Calculated properties

[LAK with a full core hole on r²SCAN geometries] a-InZnO (In:Zn = 1:2), O atom (neighbours Zn at 1.98 Å (which has 4 O), Zn at 2.00 Å (5 O), In at 2.21 Å (6 O), In at 2.36 Å (6 O)), defect-free, quenched sample 7, 1 eV broadening, energy scale calibrated to ZnO's measured peak (remark: not checked against measurements; a learned potential made the glass): O K-edge absorption intensity at the top of peak 1 of 3 (as a cross section) = 0.80 Mb, cross section at the 2nd of 3 maxima in the O K-edge NEXAFS = 1.00 Mb, O K-edge absorption cross section at the 3rd of 3 peaks = 0.34 Mb
[r²SCAN with half a core hole] amorphous InGaZnO_x (In/Ga/Zn molar ratio 2/1/1), O atom (of a hydroxyl; neighbours In at 2.12 Å (which has 6 O), In at 2.12 Å (6 O); H at 0.966 Å; 0.97 Å from the defect) at interstitial H (charge +1; as a hydroxyl; nearest metals In at 2.5 Å, In at 2.5 Å, Ga at 2.5 Å, Ga at 2.5 Å and In at 2.9 Å) (remark: such values missed their lab check; a learned potential made the glass): O K-edge absorption onset shift relative to the same atom without the defect = 2.10 eV, centre-of-gravity shift of the O K-edge absorption spectrum with respect to the same atom in the defect-free cell = 0.98 eV
[PBEsol ΔSCF on r²SCAN+rVV10 geometries] Si(100)-(2×1), with one Cl on each dimer atom, surface Si atom (bonded to 3 Si, and to N of the adsorbate; 1.9 Å below the adsorbate-free surface's top heavy atom) beside reacted tBuNH2 (bonded to the surface, from which Cl came loose), coverage 0.85 per nm² (remark: other products may be lower): Si 2p3/2 binding energy (referenced to the vacuum level of the adsorbate-free surface, calibrated to one measured line) = 106.01 eV, silicon 2p3/2 core-electron binding energy shift (ΔCEBE) from the same level in the substrate = 1.00 eV
[transition-state theory on r²SCAN+rVV10] glassy GeSe2, one H2O molecule, at one cell's bottleneck, centred 2.38 Å from the nearest atom of the undisturbed glass, closest contact H to Se 2.55 Å (remark: not checked against measurements; a learned potential made the glass; uncertain by an order of magnitude or more; a real film may be far more permeable): base-10 logarithm of the gas permeability of that cell in mol/(m·s·Pa) at 200 °C in the dilute limit = -15.6, base-10 logarithm of the gas permeability of that cell in mol/(m·s·Pa) at 400 °C in the dilute limit = -15.2
[ωB97M-V//r²SCAN+rVV10] EtOH adsorbed on Ge(111), with one H on each top Ge atom, coverage 0.80 per nm², intact (remark: not checked against measurements): adsorption energy (negative if bound) = -0.26 eV
[r²SCAN] a-InZnO (In:Zn = 5:1), In atom (bonded to 5 O; 2.86 Å from the defect) at an O vacancy (charge +2; the missing O was bonded to 2 In and 1 Zn; nearest metals Zn at 2.3 Å, In at 2.5 Å, In at 2.9 Å, Zn at 3.2 Å and In at 3.2 Å) (remark: such values missed their lab check, which had only other elements; a learned potential made the glass): ¹¹⁵In NQCC (C_Q) = 344 MHz, ηQ = 0.53
[DD-RSH-CAM] InAlP2 (space group P-4m2), B on In's site: dNN(B–P) at q = 0 = 2.09 angstrom, distance of the B atom from the lattice site, charge 0 = 0.01 angstrom
[PBEsol] polar orthorhombic (Pca21) HfO2 with Sc on 12.5% of the cation sites and compensating vacancies on 3.12% of the O sites, clamped to the polar phase's (001) plane at +2% biaxial strain, in its own lowest orientation, one quasi-random Hf28Sc4O62 cell (remark: not checked against measurements): total energy difference with respect to the Pca2_1 ferroelectric film = -11.1 meV per formula unit
[r²SCAN+rVV10//rev-vdW-DF2] reaction Ir(CH2CHCHCH2)(Cp)* → Ir(cyclo[CCHCHCHCH])(CH2CHCHCH2)* + H* on Ir(111) precovered with 7.4 O per nm², 1.61 nm² cell (remark: the same calculation in rev-vdW-DF2 missed its lab check on clean surfaces' barriers): activation energy (Ea) relative to the adsorbed reactant state = 0.48 eV, change in transition-state energy from the clean surface, with both energies relative to the gas = -0.04 eV
[rev-vdW-DF2] amorphous SiO2 with 4.1 OH per nm², band of the Si-O stretch of OH bonded to Si (mixed with the bend of OH bonded to Si; motion of the slab's own bonds; the higher in wavenumber of 2 such; one mode per cell) at the reacting site after the step O-H* + SiMe3(OEt) → O-SiMe2(OEt)* + CH4, 1.5 nm² cell (remark: not checked against measurements; one small patch, and a learned potential made the glass; the product may have lower forms): integrated IR absorption intensity per cell, polarised along the surface normal = 92 km/mol
[ωB97M-V/SMD//B3LYP-D4] reaction intermediate of Si-N bond cleavage by HF in water for Si(NH2)3-NH2, a molecular cluster model of silicon nitride, 6 further explicit waters, etchant at 1 mol/L, associative path; at this point: adduct: Wiberg bond order between the central Si and the leaving N = 0.42, intrinsic atomic orbital partial charge on the central silicon atom = 1.77 e, IAO partial charge of the leaving nitrogen atom = -0.78 e, Wiberg bond index of the newly formed Si–F bond = 0.48
[r²SCAN with half a core hole] a-InGaO (In:Ga = 1:5), O atom (neighbours Ga at 1.88 Å (which has 5 O), Ga at 1.89 Å (5 O), Ga at 1.98 Å (4 O); 2.93 Å from the defect) at an O vacancy (charge 0; the missing O was bonded to 3 Ga; nearest metals Ga at 1.4 Å, Ga at 1.7 Å, Ga at 2.8 Å, Ga at 3.1 Å and Ga at 3.3 Å), 1 eV broadening, energy scale calibrated to ZnO's measured peak (remark: not checked against measurements; a learned potential made the glass; includes a lasting rearrangement of the glass): O K-edge absorption intensity at the top of peak 1 of 4 (as a cross section) = 0.80 Mb, cross section at the 2nd of 4 maxima in the O K-edge NEXAFS = 0.70 Mb, O K-edge absorption cross section at the 3rd of 4 peaks = 0.97 Mb, O K-edge absorption cross section at the 4th of 4 peaks = 1.24 Mb